Simulation summary

We ran r2SCAN+rVV10 and PBEsol+U on Fe2BaSe3 (Pmc21, no. 26) (remark: signs depend on the cell's orientation) and found that its piezoelectric coefficient d15 is -6.1 pC/N, its piezoelectric coefficient d24 is -4.7 pC/N, its piezoelectric coefficient d31 is 2.7 pC/N, its piezoelectric coefficient d32 is 0.6 pC/N and its piezoelectric coefficient d33 is -7.3 pC/N.